Formula & Symmetry & System & Theory & Remark & Nearest-neighbor Ta-O distance (charge state +3) [Å] & Displacement of Ta from the lattice site in charge state +3 [Å] & Nearest-neighbor Ta-O distance (charge state +2) [Å] & Displacement of Ta from the lattice site in charge state +2 [Å] & Nearest-neighbor Ta-O distance (charge state +1) [Å] & Displacement of Ta from the lattice site in charge state +1 [Å] \\
\hline
Pb2ZrTiO6 & R3m & Ta on Pb's site, on the 3a site with 9 O neighbours at a mean 2.77 Å & DD-RSH-CAM & this charge state isn't settled & 1.87 & 0.74 & 1.87 & 0.79 & 1.93 & 1.69 \\